| Crystal | Symmetry | Case | Theory | Spread of O 1s binding energies across sites (HSE06) [eV] |
|---|---|---|---|---|
| orthorhombic calcium tin oxide | - | - | HSE06, with a core hole | 0.01 |
| tristrontium aluminate (Sr3Al2O6) | R-3m | element: O | HSE06, with a core hole | 1.23 |